Simulation summary

one nickel atom adsorbed on the bare (0001) face of β-phase Si3N4, unreacted with the surface / HSE06+D3(BJ)//r2SCAN+rVV10 (remark: the same calculation in r2SCAN+rVV10 missed its lab check; the surface is metastable, as it has a lower form) / binding energy relative to the free atom (positive = bound) 3.96 eV
process H2O + GeH(SiH3)3 → H2 + Ge(OH)(SiH3)3 in the aqueous phase, non-ionized species at 1 mol·L⁻¹ in pure water, solvent not modeled explicitly / r2SCAN-D4/SMD//B3LYP-D4 (remark: checked against only a few measurements) / G(products) − G(reactants) at 25 °C 12.1 kJ mol⁻¹
Pca2_1 ZrO2 (111) slab in vacuum (5 cation layers), slab at -3% equibiaxial strain, polar axis along [001], coverage of 1 OH⁻ (positive face) and 1 H⁺ (negative face) per 43 Å² / r2SCAN+rVV10 (remark: not checked against measurements) / ⟨d_M–O⟩ for μ_3-O at the positive polar surface 2.16 Å / average Bader charge on O atoms bonded to 3 cations at the positively polarized surface -1.32 e / ⟨d_M–O⟩ for μ_4-O at the positive polar surface 2.17 Å / average Bader charge on O atoms bonded to 4 cations at the positively polarized surface -1.34 e / average cation–OH bond length for 2-fold coordinated OH on the positive polar surface 2.23 Å / average net Bader charge of 2-fold cation-coordinated OH at the positive polar surface -0.70 e
bare Ta(110), C atom (in C2H3O; bonded to 3 H and C) of reacted acetic acid (split into C2H3O (on Ta) and OH (on Ta)), coverage 0.81 per nm² / r2SCAN on r2SCAN+rVV10 geometries (remark: other products may be lower) / ground-state Bader charge of C 0.04 e / Q_Bader of C (final state, incl. core-hole charge) -1.12 e / adsorbate Bader electron gain in the core-hole state (overstates charge transfer) 0.55
Au in Fm-3m, free-standing 0.24 nm thick (111) film, 1 atomic layer, 300 K, current along [1-21] / PBEsol + non-self-consistent spin-orbit coupling on rescaled r2SCAN geometries (remark: not checked against measurements) / G_ball/W (ΔE_F = -0.2 eV) 2.73 G₀/nm / G_ball/W (ΔE_F = -0.1 eV) 2.85 G₀/nm / G_ball/W (ΔE_F = +0.1 eV) 2.92 G₀/nm / G_ball/W (ΔE_F = +0.2 eV) 2.96 G₀/nm
Si3N4 on polar Al0.25Ga0.75N surfaces, N atom (bonded to 1 Si at 1.84 Å, 1 Al at 1.91 Å and 2 Ga at 1.98 to 2.06 Å; 5.1 Å from the defect's centre; 0.7 Å into the Al0.25Ga0.75N from the interface at the N face (000-1) of Al0.25Ga0.75N) at an N vacancy (charge +2; spin moment 1 μB; 1.8 Å into the amorphous Si3N4 from the interface at the N face (000-1) of Al0.25Ga0.75N) in a stack / r2SCAN ΔSCF on HSE06 geometries (remark: atoms' shifts narrowly missed their lab check; one small model of the interface; the mean of any spin-split line; not converged with the cell's size) / ΔBE(N 1s) vs. the interior average of defect-free Al0.25Ga0.75N 1.24 eV
the gas-phase dissociative ionization e⁻ + Ir(MeCp)(C2H4)2 → Ir(C2H4)2 + MeCp⁺ + 2 e⁻ / ωB97M-V//ωB97X-D3(BJ) (remark: not checked against measurements; a ground state's spin is unsure) / thermochemical threshold at 0 K 11.73 eV
δ-ZnCl2(100), reaction Zn(CH3CN)* + 2 Cl* → Zn vacancy + ZnCl2(CH3CN)(g) at a top Zn atom (originally bonded to 4 Cl), 1.82 nm² cell / r2SCAN+rVV10 (remark: not checked against measurements) / E_des of the etch product 2.39 eV
gaseous NiH2, name: nickel dihydride / B2GP-PLYP-D3(BJ)//ωB97X-D3(BJ) (remark: not checked against measurements; a ground state's spin is unsure; an electronic state is unsure) / electron affinity (vertical) 1.72 eV
Si-O scission by HF with H3PO4 (aqueous, SiO2 modeled as the cluster Si(OSiH3)F2-OSiH3), 3 additional explicit water molecules, 1 M preassociated etchant, associative pathway / ωB97M-V/SMD//B3LYP-D4 (remark: this method missed its lab check) / electronic energy of the reactant complex relative to the isolated reactants -30.9 kJ mol⁻¹ / electronic energy of transition state 1 (silicon–fluorine bond formation) referenced to the infinitely separated reactants -23.3 kJ mol⁻¹ / E_el(INT1, adduct) − E_el(separated reactants) -49.6 kJ mol⁻¹ / electronic energy of the second saddle point (H transfer) relative to the separated-reactant asymptote -27.1 kJ mol⁻¹ / electronic energy of the second intermediate (adduct) relative to the isolated reactants -28.4 kJ mol⁻¹ / relative electronic energy of TS3 (Si-O scission, separated reactants set to zero) -21.6 kJ mol⁻¹
gas-phase dissociative ionization e⁻ + AsMe3 → AsMe2 + CH3⁺ + 2 e⁻ / B2GP-PLYP-D3(BJ)//ωB97X-D3(BJ) (remark: not checked against measurements) / thermochemical threshold at 0 K 12.45 eV
gas-phase dissociation CuF(vtms)⁺ (rearranged) → CuF⁺ + SiMe3(vinyl), vtms: vinyltrimethylsilane / ωB97M-V//ωB97X-D3(BJ) (remark: not checked against measurements; the double hybrid and the other functionals disagree) / dissociation energy (T = 0 K) 3.57 eV